Calculated properties

- β-Si3N4 (0001) surface with NH2 and NH densities of 6.0 and 6.0 nm⁻², respectively, reaction Ru(chd)(CO)3 → Ru(chd)(CO)2* + CO (neutral ligand's displacement; chd = 1,3-cyclohexadiene), 1.50 nm² cell: r²SCAN+rVV10 Bader charge of the reacting N atom at the transition state -1.55 e, Bader charge of the reacting Ru atom at the transition state 0.84 e, Bader charge of the reacting C atom at the transition state 1.08 e